rev-vdW-DF2 predicts that the CoSi(100) slab with one Rh atom substituted at the Co site 4.3 Å below its Co/Si-terminated surface has a Rh z-coordinate relative to the top atoms of the clean slab (positive towards vacuum) of -4.32 Å, a Rh displacement from the ideal lattice site of 0.03 Å, a r(Rh–nearest Si) of 2.39 Å, a r(Rh–nearest Co) of 2.74 Å, a Bader charge on Rh of -1.11 e and a largest host-lattice atomic displacement u_max of 0.10 Å.